trigonal Sc₂In₄O₉ (P-3c1) was studied in r2SCAN, for its lowest face, where its surface energy equals 1.31 J/m² and its ionisation energy of the face equals 6.01 eV.

the orthorhombic Y₁₂Ag₅In (103) surface (Immm) was studied in r²SCAN, where its surface energy equals 1.14 J/m2.

rhombohedral Sr₃MoO₆ (R-3) was studied in r²SCAN, where its shear modulus equals 38 GPa and its Young's modulus equals 100 GPa.

The (01-12) surface of delafossite CuGaO2 (R-3m) (sites: 1) was studied in the study of adsorption in the RPA (on RPBE's orbitals and r2SCAN's structures), where its adsorption energy of CO in the RPA equals -0.19 eV.

Within r²SCAN, cubic ScHf₇O₁₆ (Fm-3m) is found to have a formation energy of -3.61 eV/atom.

Within learned potential, on a structure that it relaxed and DFT didn't, the ThCr2Si2-type LaCo₂Si₂ (001) surface (slab: large) is found to have an adsorption energy of C by a learned potential, on a structure that it relaxed and DFT didn't of 3.16 eV, an adsorption energy of O by a learned potential, on a structure that it relaxed and DFT didn't of -1.69 eV and an adsorption energy of C less that of O by a learned potential, on a structure that it relaxed and DFT didn't of 4.852 eV.

tetragonal Mg₇MoBe₈Si₁₆P₃₂ (I-4) was studied in r²SCAN, where its bulk modulus equals 89 GPa.

Within DD-RSH-CAM with spin-orbit coupling, monoclinic Sr₄PI₅ (C2/m) is found to have a calculated excess of the least direct gap over the band gap by DD-RSH-CAM of 0.04 eV.

CuNbS2 (P63mc) was studied in HSE06, where its calculated least direct gap equals 1.43 eV and its calculated band gap with spin-orbit coupling equals 0.27 eV.

orthorhombic TaTe₅ (Cmcm) was studied in r2SCAN+D4, where its density equals 7.04 g/cm³, its energy above competing phases equals 65 meV/atom and its states at Fermi level equals 0.43 per eV per atom.

Within r2SCAN+rVV10, triclinic TaMoReS₆ (P1) is found to have a shear modulus of 38 GPa and a Young's modulus of 93 GPa.

Within r2SCAN+U (on a learned potential's structures, which DFT didn't relax again where its forces were small, with any size correction from that potential's own relaxations), orthorhombic MgV₂O₅ (Cmcm) is found to have a migration barrier for interstitial Cu along the easiest path of 0.702 eV.